Simulation summary

* Ag3Sc3ZrS8 (R-3m): DFT (r2SCAN) Ag 4d electron count per atom (filled states) 9.9, occupied Ag 4d band centre relative to the VBM -2.82 eV, Sc 3d electron count per atom (filled states) 1.6, Zr 4d electron count per atom (filled states) 2.5, S 3p electron count per atom (filled states) 4.8, occupied S 3p band centre relative to the VBM -2.68 eV
* HgZn2Br6 (C2/c): r2SCAN+rVV10 Hg 5d electron count per atom (filled states) 10, occupied Hg 5d band centre relative to the VBM -5.54 eV, Zn 3d electron count per atom (filled states) 10, occupied Zn 3d band centre relative to the VBM -5.55 eV, Br 4p electron count per atom (filled states) 5.6, occupied Br 4p band centre relative to the VBM -1.55 eV